crystal; space group; theory; remark; result; experimental value
hexagonal LaCl3; -; WC; doubtful: it includes the strain energy of another functional's geometry; heat of formation -2.49 eV/atom; formation enthalpy = -263.6 kcal/mol (298 K)
orthorhombic Si2GeO6; C222; LAK; doubtful: it includes the strain energy of another functional's geometry; ΔH_mix relative to SiO2 (P6222) and GeO2 (P6222) 4.818 meV atom⁻¹; -